Calculated properties

compound, space group, theory, hole eff. mass (directional harmonic avg.) [m0]
MgZn3STe3, R3m, mBJ, 0.400
CSe2, Pnma, rev-vdW-DF2, 1.085